DFT results

Formula; Space group; Functional; ΔH_f [eV/atom]
CaNiAl2; Cmcm; r2SCAN+rVV10; -0.5